Calculated properties

(-111)-oriented monoclinic HfO2 after surface hydroxylation (2.3 × 10¹⁴ terminal and 2.3 × 10¹⁴ bridging OH groups/cm²), surface Hf atom (bonded to 6 O, and to Cl of the adsorbate; 1.8 Å below the adsorbate-free surface's top heavy atom) beside intact adsorbed AlMe2Cl, surface coverage 0.76 nm⁻²; r2SCAN ΔSCF on r2SCAN+rVV10 geometries (remark: its lab check passed, but had no case like this; its calibration, in a metal, may not carry over; less sure for a transition metal in a compound); Hf 4f7/2 binding energy (referenced to the vacuum level of the adsorbate-free surface, calibrated to one measured line): 21.45 eV